Simulation summary

GGA-PBEsol gives KCO3 (R-3c) a lowest optical phonon at the zone centre (negative if imaginary) of 55.48 cm⁻¹, a reflectance at 589 nm of 24.36 %, a refractive index at 589 nm of 0.404, an extinction coefficient at 589 nm of 0.407, a refractive index at 193 nm of 1.660 and an extinction coefficient at 193 nm of 0.011. In experiments on KCO3 (P21/c), the refractive index is 1.388 (single crystal, least principal value, immersion). GGA-PBEsol gives Ru2MgGe2 (I4/mmm, #139) a bulk modulus of 140 GPa. LDA predicts that PtSi2 (Pnnm) has a density of states within about 0.2 eV of the Fermi level of 0.343 states/eV per atom. BLYP gives Y4Te3S4 (C2/m) a calculated band gap of 1.5 eV. GGA-PBEsol predicts that B20 AlPd (applied [110]–[001] shear of +1.5%) has a lowest optical phonon at the zone centre (negative if imaginary) of 130.5 cm⁻¹. SCAN predicts that LiTlRuH6 (P312) has a calculated band gap of 1.4 eV. MEAM (force field) gives VPd (Pmma) (-0.75% uniaxial strain along [100]) (remark: without LO-TO splitting) a highest zone-center phonon of 260 cm⁻¹. HISS gives VTaSr3O8 (R3m, #160) a lowest optical phonon at the zone centre (negative if imaginary) of -137.0 cm⁻¹.